1. α-cristobalite SiO$_2$(101) with OSiMe3 and OH coverages of 2.4 and 2.4 nm⁻², C atom (in CO2; bonded to 2 O, and to C of the surface) of reacted CO2 (turned into C2H3O2 (with CH3 from the slab, on Si)), coverage 0.61 per nm²: r²SCAN+rVV10 (remark: one of several forms of this termination; other products may be lower) smallest bonded C–O distance 1.21 Å, max. C-O bond distance 1.36 Å, C–C(surface) bond distance 1.49 Å, z − z(top heavy atom of the adsorbate-free surface) -0.3 Å